Simulation summary

reaction Ru(cymene)(chd)* → Ru(cyclo[C(C(CH3)2)CHCHC(CH3)CHCH])(chd)* + H* on Ru(0001) precovered with 0.6 cymene per nm², 1.59 nm² cell, chd: 1,3-cyclohexadiene, cymene: p-cymene by optB88-vdW//rev-vdW-DF2 (remark: the same calculation in rev-vdW-DF2 missed its lab check on clean surfaces' barriers; any barrier to entering the layer is left out) => transition-state level on the energy profile, with the gas-phase reactant as zero -1.18 eV
gas-phase dissociative ionization e⁻ + InMe(OSiH3) → InMe + SiH3O⁺ (rearranged) + 2 e⁻ by r²SCAN-D4//ωB97X-D3(BJ) (remark: not checked against measurements) => thermodynamic threshold energy at 0 K 9.20 eV
O/RuAl(110) with 16.0 O atoms nm⁻² adsorbed on the originally clean surface, reaction H2O(g) → O(surface) + H2(g), cell area 1.00 nm² by RPBE//r²SCAN+rVV10 (remark: r2SCAN+rVV10 missed its lab check; a rebuilt layer, which a real surface needn't reach; r2SCAN+rVV10's magnetism here may be an artefact) => mean reaction energy between zero coverage and this coverage -0.91 eV
4-layer stack of BN in Ab Bc Cb Ba stacking, stacking notation starts at the bottom, capitals mark anions by r²SCAN+rVV10 => out-of-plane distance between the interfacial atomic planes of layers 1 and 2 from the bottom 3.278 angstrom, out-of-plane distance between the interfacial atomic planes of layers 2 and 3 from the bottom 3.276 angstrom, out-of-plane distance between the interfacial atomic planes of layers 3 and 4 from the bottom 3.275 angstrom
gas-phase reaction PtI2 → PtI + I by optB88-vdW//PBE0-D3(BJ) (remark: not checked against measurements; spin-orbit coupling is treated only roughly) => reaction enthalpy Δ<sub>r</sub>H at T = 298 K 259.7 kJ mol⁻¹
rutile TiO2 with 1 Ba for Ti and 2 F for O in 16 formula units, lowest arrangement found, stress-free, space group P1 by r²SCAN+rVV10 (remark: not checked against measurements; the rutile cell is partly reconstructed; the rutile cell can't hold a distortion that may lower it) => effective CN of Ba atoms 6.2, maximum Ba displacement from the ideal position 0.38 angstrom, maximum O displacement from the ideal position 0.54 angstrom, maximum F displacement from the ideal position 0.66 angstrom
the reaction SiHBr2* → SiHBr* + Br* on Si-terminated C54-TiSi2(111) by r²SCAN+rVV10//rev-vdW-DF2 (remark: not checked against measurements) => energy of reaction with all species adsorbed separately -0.21 eV
Al(CH3)3 adsorbed on Al/Ni-terminated NiAl(110) precovered with 4.3 CO per nm², 0.94 nm² cell by rev-vdW-DF2 => d(Al_ads–Ni_surf), shortest 2.49 angstrom, shortest adsorbate-surface Al-Al bond length 2.77 angstrom, d(C_ads–Al_surf), shortest 2.19 angstrom, largest Al-C bond length inside the adsorbate 2.24 angstrom
stack of MoSe2, WSe2 and WSe2 (bottom to top) in AbA BcB CaC stacking, site letters run upward, cations lowercase and anions uppercase, layers constrained to equal in-plane lattice constants by rev-vdW-DF2 (remark: not checked against measurements) => lattice constant 3.297 angstrom, interlayer binding energy per interface 22.39 meV/Å², potential step ΔV (upper minus lower vacuum) -66.1 mV, perpendicular 2D polarization P<sub>⊥</sub> (positive from bottom to top) -0.585 pC/m
amorphous Al<sub>2</sub>O<sub>3</sub> sandwiched between Mo(110) electrodes with 6.2 additional O atoms/nm², O atom (bonded to 2 Al at 1.73 to 1.84 Å and 1 Mg at 1.93 Å; bonded to the added Mg; 3.8 Å into the amorphous Al2O3 from the electrode's outer plane) at Mg on Al's site (2.5 Å into the amorphous Al2O3 from the electrode's outer plane) in a stack by r²SCAN ΔSCF (remark: atoms' shifts narrowly missed their lab check; one small model of the interface; the stack has a lower, rebuilt form; the oxide's binding energies are probably too high) => O 1s XPS peak position in binding energy (E<sub>F</sub> = 0, calibrated to one measured peak) 530.88 eV
the aqueous cleavage of the Ge-Si bond of Ge(OH)2F-SiH3 (a cluster model of SiGe) by F⁻, 3 further explicit waters, etchant at 1 mol/L, associative path by ωB97M-V/C-PCM//B3LYP-D4 (remark: this method missed its lab check; in ωB97M-V/SMD it lies below a neighboring minimum, so is no barrier from that side) => Gibbs free energy of the first transition state (Ge-F bond formation) relative to the separated reactants at 25 °C 1.9 kJ mol⁻¹, Gibbs energy ΔG of transition state 3 (hydrogen transfer step) with respect to infinitely separated reactants at 25 °C 136.4 kJ mol⁻¹
interstitial H near the interface of pseudomorphic Si on Si0.75Ge0.25(001), 8.2 Å into the Si0.75Ge0.25 from interface 1, bonded to 2 Si at charge +1, bonded to 1 Si at charge -1 by HSE06 hybrid DFT (remark: one site in one model; this method missed its lab check; includes rebonding) => mass-weighted structural difference between the equilibrium geometries in charge states +1 and -1 5.4 amu^½ Å